First-principles data

Formula & Space group & Theory & Result \\
\hline
tetragonal K2MgPo4Sn & I-42m & r2SCAN+rVV10 shifted to the HSE06 gap & static refractive index n(0) 2.86; high-frequency relative permittivity 8.20; refractive index at a wavelength of 589 nm 4.07; zero-frequency electronic birefringence Δn(0) 0.338; birefringence at 589 nm 0.607; photon energy hν at the 1 per micron onset of direct absorption 1.87 eV \\
alpha-Al2O3 & R-3c & r2SCAN meta-GGA & avg. Bader vol. (Al) 3.2 Å³; avg. Bader vol. (O) 12.0 Å³ \\